Calculated properties

According to DFT (PBEsol), orthorhombic GaAl₅As₆ (gallium aluminum arsenide) (space group No. 25) (-1% uniaxial strain along [010]) has a hole mass (harmonic mean over directions) of 0.207 m_e, an energy relative to the unstrained cell of 0.796 meV/atom and a uniaxial stress, positive in tension of -1.089 GPa. According to mBJ, rhombohedral ordered Sc₀.₅Al₀.₅N (space group No. 160) (+1.5% biaxial strain in the (10-10) plane, other dimensions held) (remark: doubtful: the k-points may have missed a band edge, or a crossing of bands) has a hole mass (harmonic mean over directions) of 2.507 m_e. According to DFT (PBEsol), a nanosheet of W₂Mo₂S₅Se₃ (+3.6% uniaxial strain in its plane, at right angles to a shortest lattice vector) (remark: doubtful) has a hole mass (harmonic mean over directions) of 2.947 m_e. At the PBEsol+D3(BJ) level, 2H-PbI₂ (-3.6% biaxial strain in the (0001) plane, other dimensions held) shows a hole mass (harmonic mean over directions) of 0.300 m_e, an energy relative to the unstrained cell of 14.74 meV/atom and a mean in-plane stress, positive in tension of -1.862 GPa.